Calculations on the reaction O3* → O2* + O* on Rh(211) precovered with 5.6 Cl per nm² (1.07 nm² cell) with RPBE//rev-vdW-DF2 (remark: an adsorbed state may be short-lived; no saddle, as the path falls straight to the products; a reactant or product has no intact minimum) yield an energy of the highest point on the proposed reaction path with respect to the isolated adsorbed products of 1.20 eV.
With optB88-vdW//rev-vdW-DF2, we obtain for MoF₆* → MoF₅* + F* on Si-terminated tetragonal MoSi₂(112) with 14.5 F/nm² preadsorbed (lateral cell area: 1.24 nm²) (remark: the same calculation in rev-vdW-DF2 missed its lab check on clean surfaces' barriers; the surface itself rearranges; the layer rearranges into a lower form than its reference; an adsorbed state may be short-lived; it may split as it lands; the layer has a lower arrangement that the search missed; counts from the reactant's rearranged layer; the top may be too high, as its layer is in a higher form than the reactant's; may include a further rebuilding of the surface; no saddle was found on the path) an energy of the highest point on the proposed reaction path with respect to the isolated adsorbed products of 0.57 eV.
With rev-vdW-DF2, we obtain for SiH₂I₂* → SiH₂I* + I* on Cl-precovered, Si-terminated tetragonal WSi₂(112) (8.0 Cl/nm²) (lateral cell area: 1.24 nm²) (remark: this method missed its lab check on clean surfaces' barriers; the surface itself rearranges; the layer rearranges into a higher form than its reference, and a lower one may exist; the layer has a lower arrangement that the search missed; counts from the reactant's rearranged layer; the top may be too high, as its layer is in a higher form than the reactant's; may include a further rebuilding of the surface; no saddle, and the path may rise further) an energy of the highest point on the proposed reaction path with respect to the isolated adsorbed products of 2.80 eV.
With r²SCAN+rVV10//rev-vdW-DF2, we obtain for AlH(CH₃)₂* → AlH(CH₃)* + CH₃* on the (111) face of Al₃Sc, Al/Sc-terminated, with 8.6 Br nm⁻² preadsorbed (lateral cell area: 1.16 nm²) (remark: the same calculation in rev-vdW-DF2 missed its lab check on clean surfaces' barriers; an adsorbed state may be short-lived; no saddle, and the path may rise further) an energy of the highest point on the proposed reaction path with respect to the isolated adsorbed products of 1.05 eV.
With RPBE//rev-vdW-DF2, we obtain for SiH₂Cl₂* → SiHCl₂* + H* on a NiSi(111) slab (Ni/Si-terminated) with a preadsorbed Cp coverage of 1.9 nm⁻² (lateral cell area: 1.54 nm²) (remark: getting through the layer probably has a higher barrier; no saddle, as the path falls straight to the products) an energy of the highest point on the proposed reaction path with respect to the isolated adsorbed products of 1.36 eV and a peak energy of the proposed reaction pathway with respect to the gaseous reactant of 0.28 eV.
With optB88-vdW//rev-vdW-DF2, we obtain for HI(ads) → H(ads) + I(ads) on NbSi₂(10-12) (Si termination) with 9.8 Si nm⁻² preadsorbed (lateral cell area: 1.53 nm²) (remark: the same calculation in rev-vdW-DF2 missed its lab check on clean surfaces' barriers; no saddle, as the path falls straight to the products; the top lies below the separated reactants or products) an energy of the highest point on the proposed reaction path with respect to the isolated adsorbed products of 1.57 eV and a peak energy of the proposed reaction pathway with respect to the gaseous reactant of -0.45 eV.
Calculations on H₂O₂* dissociation to 2 OH* on the Mo(110) surface covered with 2.9 (CH₃)₃CN per nm² (lateral cell area: 1.75 nm²) with RPBE//rev-vdW-DF2 (remark: no saddle, as the path falls straight to the products; a reactant or product has no intact minimum) yield an energy of the highest point on the proposed reaction path with respect to the isolated adsorbed products of 4.92 eV and a peak energy of the proposed reaction pathway with respect to the gaseous reactant of 0.12 eV.
Calculations on the reaction SiH3Cl* → SiH3* + Cl* on Ni-terminated δ-Ni2Si(100) (axes b < a < c) precovered with 5.7 CO per nm² (1.05 nm² cell) with RPBE//rev-vdW-DF2 (remark: the layer rearranges into a higher form than its reference, and a lower one may exist; the barrier may be too high, as the path starts above the reactants' lowest state; no saddle was found on the path) yield an energy of the highest point on the proposed reaction path with respect to the isolated adsorbed products of 0.99 eV.